Within hybrid DFT (HSE06), Ba1 Bi2 O3 S3 (space group Cm, monoclinic) (remark: doubtful: the cell and its end members may not have kept one structure) is found to have a formation energy referenced to the P-31m phases of BaBi2O6 and BaBi2S6 of 1.429 meV/atom.